1. MnNi₉Zn₂ in P4/mmm, no. 123: r2SCAN meta-GGA volume-normalized absorption cross section of a small nanosphere in water (400–700 nm) 16 μm²/μm³, volume-normalized absorption cross section of a small nanosphere in water (700–1350 nm) 4.2 μm²/μm³
2. La₅Bi₂O₁₂ in C2/m, no. 12: r2SCAN meta-GGA volume-normalized absorption cross section of a small nanosphere in water (400–700 nm) 2.3 μm²/μm³, volume-normalized absorption cross section of a small nanosphere in water (700–1350 nm) 0.49 μm²/μm³
3. Y2Pt3AgGe4 in P-4m2: r2SCAN meta-GGA volume-normalized absorption cross section of a small nanosphere in water (400–700 nm) 20 μm²/μm³, volume-normalized absorption cross section of a small nanosphere in water (700–1350 nm) 7.0 μm²/μm³
4. Sc₂MgFe in P4/mmm, no. 123: r2SCAN meta-GGA volume-normalized absorption cross section of a small nanosphere in water (400–700 nm) 20 μm²/μm³, volume-normalized absorption cross section of a small nanosphere in water (700–1350 nm) 6.8 μm²/μm³
5. TaNb₄Zn in P4/mmm, no. 123: r2SCAN meta-GGA volume-normalized absorption cross section of a small nanosphere in water (400–700 nm) 13 μm²/μm³, volume-normalized absorption cross section of a small nanosphere in water (700–1350 nm) 3.6 μm²/μm³
6. ScPd3Au2 in Cmmm: r2SCAN meta-GGA volume-normalized absorption cross section of a small nanosphere in water (400–700 nm) 13 μm²/μm³, volume-normalized absorption cross section of a small nanosphere in water (700–1350 nm) 6.0 μm²/μm³
7. Hf4CuP in P4/mcc: r2SCAN meta-GGA volume-normalized absorption cross section of a small nanosphere in water (400–700 nm) 16 μm²/μm³, volume-normalized absorption cross section of a small nanosphere in water (700–1350 nm) 5.1 μm²/μm³
8. CaBi₂Sb in P4/mmm, no. 123: r2SCAN+rVV10 volume-normalized absorption cross section of a small nanosphere in water (400–700 nm) 13 μm²/μm³, volume-normalized absorption cross section of a small nanosphere in water (700–1350 nm) 2.5 μm²/μm³
9. ordered La₃GeSe₁.₅S₀.₅ in C2/m, no. 12: r2SCAN+rVV10 volume-normalized absorption cross section of a small nanosphere in water (400–700 nm) 16 μm²/μm³, volume-normalized absorption cross section of a small nanosphere in water (700–1350 nm) 10 μm²/μm³
10. Ca₂IrCu₃ in R3̄m, no. 166: r2SCAN meta-GGA volume-normalized absorption cross section of a small nanosphere in water (400–700 nm) 18 μm²/μm³, volume-normalized absorption cross section of a small nanosphere in water (700–1350 nm) 5.5 μm²/μm³
11. CaMg₆Si₂ in P4/mmm, no. 123: r2SCAN meta-GGA volume-normalized absorption cross section of a small nanosphere in water (400–700 nm) 12 μm²/μm³, volume-normalized absorption cross section of a small nanosphere in water (700–1350 nm) 4.8 μm²/μm³
12. Mg3Ta2Al18 in Fd-3m: r2SCAN meta-GGA volume-normalized absorption cross section of a small nanosphere in water (400–700 nm) 8.4 μm²/μm³, volume-normalized absorption cross section of a small nanosphere in water (700–1350 nm) 2.4 μm²/μm³
13. CaAgIn₄ in Cmcm, no. 63: r2SCAN meta-GGA volume-normalized absorption cross section of a small nanosphere in water (400–700 nm) 11 μm²/μm³, volume-normalized absorption cross section of a small nanosphere in water (700–1350 nm) 2.7 μm²/μm³
14. Mg₄IrCu in I422, no. 97: r2SCAN meta-GGA volume-normalized absorption cross section of a small nanosphere in water (400–700 nm) 19 μm²/μm³, volume-normalized absorption cross section of a small nanosphere in water (700–1350 nm) 4.1 μm²/μm³
15. Ba₂ZnGa₃Ge₄ in P4̄m2, no. 115: r2SCAN meta-GGA volume-normalized absorption cross section of a small nanosphere in water (400–700 nm) 11 μm²/μm³, volume-normalized absorption cross section of a small nanosphere in water (700–1350 nm) 4.9 μm²/μm³
16. Zr₂PdAu in P4/mmm, no. 123: r2SCAN meta-GGA volume-normalized absorption cross section of a small nanosphere in water (400–700 nm) 28 μm²/μm³, volume-normalized absorption cross section of a small nanosphere in water (700–1350 nm) 3.5 μm²/μm³
17. ZrAlB4 in P6/mmm: r2SCAN meta-GGA volume-normalized absorption cross section of a small nanosphere in water (400–700 nm) 14 μm²/μm³, volume-normalized absorption cross section of a small nanosphere in water (700–1350 nm) 7.1 μm²/μm³
18. NiPdTaTe₃ in P2₁/m, no. 11: r2SCAN+rVV10 volume-normalized absorption cross section of a small nanosphere in water (400–700 nm) 12 μm²/μm³, volume-normalized absorption cross section of a small nanosphere in water (700–1350 nm) 5.5 μm²/μm³
19. SrNi4Ge2 in I4/mcm: r2SCAN meta-GGA volume-normalized absorption cross section of a small nanosphere in water (400–700 nm) 23 μm²/μm³, volume-normalized absorption cross section of a small nanosphere in water (700–1350 nm) 6.7 μm²/μm³
20. YMg₂Au in Cmcm, no. 63: r2SCAN meta-GGA volume-normalized absorption cross section of a small nanosphere in water (400–700 nm) 23 μm²/μm³, volume-normalized absorption cross section of a small nanosphere in water (700–1350 nm) 4.8 μm²/μm³
21. NbVWMo2 in P21/m: r2SCAN meta-GGA volume-normalized absorption cross section of a small nanosphere in water (400–700 nm) 11 μm²/μm³, volume-normalized absorption cross section of a small nanosphere in water (700–1350 nm) 3.8 μm²/μm³
22. Sc₃Ru₅Si₂ in P4/mbm, no. 127: r2SCAN meta-GGA volume-normalized absorption cross section of a small nanosphere in water (400–700 nm) 12 μm²/μm³, volume-normalized absorption cross section of a small nanosphere in water (700–1350 nm) 7.8 μm²/μm³
23. SrIrGa₃ in Cmcm, no. 63: r2SCAN meta-GGA volume-normalized absorption cross section of a small nanosphere in water (400–700 nm) 18 μm²/μm³, volume-normalized absorption cross section of a small nanosphere in water (700–1350 nm) 5.4 μm²/μm³
24. LaAuPb in P6₃/mmc, no. 194: r2SCAN meta-GGA volume-normalized absorption cross section of a small nanosphere in water (400–700 nm) 17 μm²/μm³, volume-normalized absorption cross section of a small nanosphere in water (700–1350 nm) 5.3 μm²/μm³